Crystal & Symmetry & System & Method & Remark & ⁶⁹Ga quadrupole coupling constant [MHz] & Integrated spin magnetization in the atom's Voronoi volume [electrons] \\
\hline
wurtzite gallium nitride & P6$_{3}$mc & missing Ga atom complexed with a missing N atom, charge +3, spin 3/2, about Cs symmetry, nucleus: Ga with 4 N at 1.93 to 1.94 Å, 1.93 Å from the atom with the most spin & r2SCAN on HSE06 geometries & a state with opposed spins is lower; the ground state is unsure & -5.90 & -0.006 \\
beta-Ga2O3 & C2/m & Cr on Ga's site, charge 0, spin 3/2, on the Ga site with 6 O at a mean 2.00 Å, about Cs symmetry, nucleus: Ga with 6 O at 1.94 to 2.08 Å, 3.08 Å from the atom with the most spin, mean of 2 alike & PBEsol on HSE06 geometries & - & 10.3 & 0.005 \\